compound, space group, functional, remark, result
Ba2BN2Br, No. 166, r2SCAN+rVV10 shifted to the HSE06 gap, -, threshold energy for direct absorption of 1 per micrometer 4.58 eV; calculated offset of the absorption onset above the band gap 1.24 eV; threshold energy for direct absorption of 10 per micrometer 4.74 eV; direct-transition absorption coefficient α(589 nm) 0.00 per μm; ideal solar conversion efficiency of a 0.5 micron thick PV cell without phonon-assisted absorption 0.0 %
CaAu2In3, Pmc21, r2SCAN, -, average volume per atom 23 Å3/atom
CoSI, No. 12, r2SCAN+rVV10 shifted to the HSE06 gap, -, calculated offset of the absorption onset above the band gap 0.30 eV; threshold energy for direct absorption of 10 per micrometer 1.91 eV; direct-transition absorption coefficient α(589 nm) 20 per μm; ideal solar conversion efficiency of a 0.5 micron thick PV cell without phonon-assisted absorption 22.5 %
GaPuCl5, C2/c, r2SCAN+rVV10, -, net magnetic moment μ 0.0 μ_B/atom
HfAu6Zn5, No. 10, r2SCAN, -, average volume per atom 16 Å3/atom
Ni9SbAs2, P4/mmm, r2SCAN, -, plasma frequency ωp 3.95 eV; RMS Fermi velocity 2.95 ×10⁵ m/s; electrical resistivity times electron MFP 11.5 ×10⁻¹⁶ Ω m²; lowest plasma frequency ωp 3.56 eV; largest principal plasma frequency 4.13 eV; ρλ along the most favorable axis 10.3 ×10⁻¹⁶ Ω m²
AgSb5O13, No. 63, HSE06, -, calculated Eg (direct) 2.17 eV; bandgap calculated with spin–orbit coupling (SOC) 2.06 eV; calculated minimum direct band gap with spin-orbit coupling 2.07 eV
Ba2Ag2Ga3, No. 12, r2SCAN, -, 5d-projected local density of states at the Fermi level per eV per barium atom 0.70; 4d-projected local density of states at the Fermi level per eV per silver atom 0.050; 4s-projected local density of states at the Fermi level per eV per gallium atom 0.051; 4p-projected local density of states at the Fermi level per eV per gallium atom 0.51
LaAuSi, No. 187, r2SCAN, -, DOS at the Fermi level (SOC included) 0.72 per eV per atom
Co2PdPt4Cu, No. 99, r2SCAN, -, electron occupation of the 3d subshell per copper atom 9.7; DOS-weighted average of E − EF over occupied Cu 3d states -2.44 eV
Sm3NiAlS7, No. 173, r2SCAN, 4f levels left out; 4f moments left out, "rate of change of the band gap with pressure -24.9 meV/GPa; calculated V(dE_g/dV) 1.65 eV; calculated volume deformation potential of the minimum direct band gap 1.23 eV; relative change in magnetic moment per unit volumetric strain, (dM/M)/(dV/V) 0.10; inverse volume compressibility 66.4 GPa"
FeH2P3O10, P21/c, r2SCAN+U, -, net magnetic moment μ 0.0 μ_B/atom